Calculated properties

Crystal, System, Method, Remark, Bader charge of O (ground state) [e]
(101)-oriented α-cristobalite SiO2 with surface concentrations of 2.4 × 10¹⁴ OSi(CH3)3/cm² and 2.4 × 10¹⁴ OH/cm², "surface O atom (bonded to Si, and to O of the adsorbate; 5.5 Å below the adsorbate-free surface's top heavy atom) beside adsorbed atomic O, θ = 0.61 nm⁻²", r2SCAN on r2SCAN+rVV10 geometries, "one of several forms of this termination; at best metastable, as a reacted form is lower; a bond of the surface opens", -0.83